Simulation summary

MACE-MPA-0 (machine-learned potential) predicts that LaYAl2O6 [Imm2] has an arithmetic mean of the Voigt and Reuss shear moduli of 108.0 GPa, a Young's modulus (Voigt–Reuss–Hill average) of 271.6 GPa, an isotropic Poisson ratio (VRH) of 0.258, a longitudinal acoustic velocity (polycrystalline average) of 7.564 km s⁻¹, a transverse wave speed cT in a polycrystalline solid of 4.320 km s⁻¹ and an elastic-constant Debye temperature TD of 645.7 K.

DFT-LDA predicts that trigonal MgN2Sn [P3m1] has a bulk modulus B0 of 127 GPa.

DFT-LDA predicts that monoclinic S2Se2SnZr [Pm] ((100) in-plane biaxial strain of +1.2%) has an elastic strain energy of 2.628 meV/atom and a mean in-plane normal stress in the tension-positive convention of 1.331 GPa.

WC predicts that LaRuFe2O6 [R3] (remark: doubtful: it includes the strain energy of another functional's geometry) has an enthalpy of formation of -1.7 eV per atom.

MACE-MPA-0 (machine-learned potential) predicts that In2GaAlO6 [R3] has an arithmetic mean of the Voigt and Reuss shear moduli of 79.49 GPa, a Young's modulus (Voigt–Reuss–Hill average) of 207.8 GPa, a stiffness matrix element C11 of 314.4 GPa, a stiffness matrix element C12 of 152.3 GPa, a stiffness matrix element C13 of 109.7 GPa and a stiffness matrix element C33 of 262.8 GPa.

DFT-LDA predicts that RbCuAlN2 [P-4m2] (+1% biaxial strain in the (001) plane) has an average DOS within approximately ±0.2 eV of the Fermi level of 0.375 states/eV per atom, a spin polarisation near the Fermi level of 35.56 % and a highest spin moment of any atom of 0.308 μB.

DFT-LDA predicts that orthorhombic FeMo [Cmme] (uniaxially strained by +2% along [100]) has a net magnetic moment μ of 1.0 Bohr magnetons per atom.

SevenNet-0 (machine-learned potential) predicts that monoclinic Ag2AsFO3 [C2/c] (uniaxially strained by -4.5% along [100]) has a mean atomic volume of 15 A^3/atom.